First-principles data

Task: estimate the MACE-MPA-0 (machine-learned potential) result for α′-NaV2O5 (started as Pmmn).
Answer: energy relative to the Cmcm structure -18.09 meV/atom

Q: What does PBE give for MoSi2-type AlAu2 (I4/mmm) (remark: without LO-TO splitting)?
A: The highest zone-center phonon frequency is 182 cm-1.

Q: What does TASK give for LaSi2NbO8 (I-4m2, #119) (remark: doubtful)?
A: The mean electron effective mass is 6.07 m_e.

Task: estimate the PBEsol result for scheelite-type AgTcO4 (I41/a).
Answer: density 5.721 g/cm³, mean distance to the nearest neighbour 1.844 Å, lattice constant a 5.258 Å, lattice constant c 11.33 Å and mean distance from the Ag site to its 8 nearest neighbours 2.496 Å
When it is measured, a = 5.319, c = 11.875 Å (scheelite, X-ray diffraction).